First-principles data

According to HSE06 on r2SCAN geometries, an O atom (neighbours In at 2.07 Å (which has 4 O), Ga at 2.07 Å (5 O), Zn at 2.09 Å (4 O), Zn at 2.13 Å (3 O); 2.93 Å from the defect) at an O vacancy (charge +1; the missing O was bonded to 1 In and 2 Zn; nearest metals Zn at 1.7 Å, In at 2.2 Å, Zn at 2.3 Å, Zn at 3.7 Å and In at 4.0 Å) in low-density a-InGaZnO4 (ρ = 5.24 g/cm³) (remark: a learned potential made the glass; this form is never the stable one in HSE06) has a s-orbital spin population in the atom's PAW sphere of 0.003 electrons and a l = 1 projected spin population in the atom's PAW augmentation sphere of 0.037 electrons.